DFT results

## Ge dangling bond (backed by two Ge and one Si) with added SH near the interface of SiO2 on relaxed Si0.25Ge0.75(001), 0.5 Å into the Si0.25Ge0.75 from interface 2
HISS results
remark: one site in one model; one charge is only metastable; a lower structure may be missing; the passivant also bonds to other atoms; its rebonding leaves an atom further out short of a bond; its depth differs with its charge; the same calculation in HSE06 missed its lab check
trap energy ET − EV for the +2/+1 transition, with respect to the Si₀.₂₅Ge₀.₇₅ valence band: -0.08 eV
trap energy ET − EV for the +1/0 transition, with respect to the Si₀.₂₅Ge₀.₇₅ valence band: -1.01 eV